First-principles data

Compound	Symmetry	System	Theory	Theoretical band-gap energy [eV]	experimental value
alpha-cristobalite GeO2	P41212	-	PBE+D3	3.3	GeO2 (amorphous): optical gap 5.6 eV (absorption edge, fused glass)
fluorite CeO2	-	-	HSEsol	3.4	band gap 3.2 eV (cubic)
ordered Ge0.5SiSn0.5C	P3m1	(11-20) surface plane, thickness t = 5.2 Å	GGA-PBEsol	0.0	-
Na3ICl2	C2/c	-	HSE06@PBE	4.9	-